Calculated properties

Calculations on F on O's site next to a vacancy of Si in ZrSiO4 (I41/amd) (in its lowest form at each charge) with r²SCAN (remark: the supercell may bias an open shell's anisotropy; not checked against measurements) yield a dE_f/dε for biaxial strain in the (001) plane, tension positive, q = 0 of -64 meV/%, a strain sensitivity of the defect formation energy under [100] uniaxial tensile stress, signed minimum over orientations (q = 0) of -67 meV/% and a strain sensitivity of the defect formation energy under [100] uniaxial tensile stress, signed maximum over orientations (q = 0) of 6 meV/%. With r²SCAN ΔSCF, we obtain for a Ga atom (with a share of the trapped electrons; neighbours O at 1.85, 1.92 and 1.94 Å; nearest metal Zn at 2.43 Å; 1.47 Å from the defect) at an O vacancy with one H 2.8 Å away (charge -1; as H on metal; the missing O was bonded to 2 Ga and 1 Zn; the metals nearest to the vacant site are Ga at 1.5 Å, Zn at 1.9 Å, Ga at 2.1 Å, Zn at 3.3 Å and Ga at 3.4 Å) in amorphous Ga-Zn oxide (Ga:Zn = 1:1) (remark: not checked against measurements; a learned potential made the glass; metals trap two of the electrons; without the cell's charged background, about 0.2 eV higher per unit of positive charge) a Ga 2p BE shift vs. mean Ga BE of the defect-free film of -0.61 eV. Calculations on Ni_Hf in hafnon (HfSiO₄) (charge -2, spin 1, about C2v symmetry, nucleus: O with 1 Si at 1.61 Å, 1 Hf at 2.16 Å and 1 Ni at 2.20 Å, 2.2 Å from the atom with the most spin, mean of 2 alike) with PBEsol on HSE06 geometries yield an a_iso(¹⁷O) of -17.9 MHz, an anisotropic ¹⁷O hyperfine coupling constant b (A∥ = a + 2b) of -3.02 MHz and a Voronoi atomic spin population ρ of 0.031 electrons. Calculations on the C_O–La_Hf center in monoclinic HfO₂ (oxygen site having 4 hafnium neighbours, mean distance 2.20 Å, excess of spin-up over spin-down worth 1 μB at charge 0 and 0 μB at charge -1) with HISS (remark: the host also self-traps holes; such barriers missed their lab check, and real ones can be far lower) yield a classical h⁺ capture barrier (CCD curve crossing, q_initial = -1) of 1.57 eV and an E_b (Marcus), hole capture, q = -1 of 1.47 eV.